Simulation summary

Compound  Space group  Case  Theory  Remark  Result
cubic W$_7$Ti  #229  -  r²SCAN  -  cell volume per atom 15.8 Å^3/atom
beta-germanium nitride  #176  at T = 600 K  r²SCAN  -  median mean free path of heat carriers 36 nm; median v$_g$ (heat carriers) 3.6 km s⁻¹; median τ$_{ph}$ (heat carriers) 9.6 ps
tetragonal LiBa$_4$CuO$_{10}$C$_2$  #121  -  r²SCAN with spin–orbit coupling  The undoped crystal's own electrons and holes change the coefficient by 10 μV/K or more up to 10¹⁸ per cm³ at 900 K, and the second set's often at heavier doping and lower temperature too. Those values hang on the gap, and on giving electrons and holes the same relaxation time. r2SCAN usually makes a gap too narrow. HSE06 gives these bands a gap of 2.69 eV  intrinsic Seebeck coefficient along the a axis at 900 K -47 μV/K; S$_c$ (undoped, 900 K) 1208 μV/K
rhombohedral Ga$_2$HgSe$_2$  #166  -  HSE06 with spin–orbit coupling  -  S (undoped, τ ∝ 1/DOS, 900 K) -342 μV/K
orthorhombic PbGaO$_4$B  #62  -  r²SCAN  -  specific heat c$_v$ at 298 K 0.340 J/g·K
rhombohedral ZrBa$_4$Se$_6$  #167  at T = 600 K  r²SCAN+rVV10  -  lattice thermal conductivity κ$_L$ 0.71 W/(m K); lattice contribution to thermal conductivity in the isotopically pure limit 0.71 W/(m K); phonon thermal conductivity κ$_{ph}$ in grains of size 100 nm 0.64 W/(m K); lattice thermal diffusivity 0.55 mm²/s; C$_V$ 1.30 MJ/(m³ K); anharmonic phonon linewidth as a percentage of phonon frequency (weighted by heat capacity) 4.4
hexagonal Ru$_3$Ta  #187  -  r²SCAN  -  intraband plasma frequency Ω$_p$ 6.2 eV; root mean square electron velocity on the Fermi surface 0.48 ×10⁶ m/s; electronic density of states N(E$_F$) for both spin directions 0.92 per eV per atom; Eliashberg coupling constant λ 1.15; transport electron-phonon coupling constant 0.86; phonon energy at which the cumulative transport electron-phonon coupling reaches half its total 16 meV
CaV2O5  Pmmn  at 600 K  r²SCAN+U  -  frequency at 50% cumulative lattice thermal conductivity 105 cm-1; frequency at 90% cumulative lattice thermal conductivity 553 cm-1
α-gallium telluride  -  at T = 300 K  r²SCAN+rVV10  -  frequency at 50% cumulative lattice thermal conductivity 34 cm-1; frequency at 90% cumulative lattice thermal conductivity 74 cm-1
K2Au2SnS4  P-1  -  r²SCAN and r²SCAN+rVV10  -  low-frequency dielectric constant 8.8
NaScS2  R-3m  holes  r²SCAN with spin–orbit coupling  -  thermopower at 900 K for a doping level of 1e+18 cm⁻³ 704 μV/K; thermopower at 900 K for a doping level of 1e+19 cm⁻³ 506 μV/K; thermopower at 900 K for a doping level of 1e+20 cm⁻³ 311 μV/K; thermopower at 900 K for a doping level of 1e+21 cm⁻³ 137 μV/K
CuSeO4  Pnma  at 300 K  r²SCAN  -  50% thermal conductivity accumulation frequency at 100 nm grain size 69 cm-1; 90% thermal conductivity accumulation frequency at 100 nm grain size 220 cm-1